DFT results

According to hybrid DFT (HSE06), a film with its surfaces parallel to the (110) planes of HfCu<sub>2</sub>In (about 9 Å thick, with Co for the outermost Cu) (remark: doubtful: the result may owe much to the strain of another method's geometry) has a net spin moment of 0.30 μ_B/atom.
At the hybrid DFT (HSE06) level, the (100) TaCo<sub>4</sub>Al<sub>3</sub> surface (I4/mmm, No. 139) (4.1 Å film) shows a net spin moment of 0.66 μ_B/atom.
According to DFT (PBEsol), the (100) CoPtNi<sub>2</sub> surface (I-4m2, No. 119) (5.4 Å film) has a net spin moment of 0.96 μ_B/atom.
According to DFT (r2SCAN), the (110) VAu<sub>8</sub> surface (I4/mmm, No. 139) (18.5 Å film) (remark: not the ground state) has a net spin moment of 0.34 μ_B/atom.
According to DFT (LDA), the (100) CeTiGe surface (P4/nmm, No. 129) (10.0 Å film) has a net spin moment of 0.18 μ_B/atom.
According to DFT (PBEsol), a film with its surfaces parallel to the (001) planes of ScVSb (about 13 Å thick (on the ordered crystal's own axes), with Hf for the outermost Sc) has a net spin moment of 0.05 μ_B/atom.
At the DFT (PBEsol) level, the (10-11) Rh<sub>4</sub>Co surface (R-3m, No. 166) (6.9 Å film) shows a net spin moment of 0.43 μ_B/atom.
At the hybrid DFT (HSE06) level, Zr<sub>3</sub>Co<sub>3</sub>ZnHg<sub>2</sub> (Amm2, No. 38) shows a net spin moment of 0.33 μ_B/atom.
At the AM05 level, the (010) Ti<sub>2</sub>Cu<sub>3</sub>Al surface (Cmmm, No. 65) (12.7 Å film) shows a net spin moment of 0.17 μ_B/atom.
According to BEEF-vdW, Nd<sub>2</sub>CuZn<sub>4</sub>Ga<sub>3</sub> (P-4m2, No. 115) has a net spin moment of 0.76 μ_B/atom.
According to DFT (r2SCAN), the (110) surface of Fe3Ge (Fm-3m) (6.0 Å film) has a net spin moment of 1.99 μ_B/atom.
At the BEEF-vdW level, a film with its surfaces parallel to the (10-10) planes of Zr<sub>2</sub>NiZn<sub>3</sub> (about 9 Å thick (on the ordered crystal's own axes), with Li for the outermost Zn) shows a net spin moment of 0.25 μ_B/atom.
At the DFT (LDA) level, the (100) Mn<sub>3</sub>Fe<sub>4</sub> surface (C2/m, No. 12) (8.0 Å film) shows a net spin moment of 1.80 μ_B/atom.
At the DFT (PBEsol) level, a film with its surfaces parallel to the (101) planes of Nb<sub>2</sub>Pt (about 12 Å thick, with V for the outermost Nb) shows a net spin moment of 0.21 μ_B/atom.
At the HISS level, the (001) FeZn<sub>2</sub> surface (Cmcm, No. 63) (8.4 Å film) shows a net spin moment of 0.98 μ_B/atom.
At the hybrid DFT (HSE06) level, the (100) Fe<sub>2</sub>Ir surface (C2/m, No. 12) (16.7 Å film) shows a net spin moment of 2.44 μ_B/atom.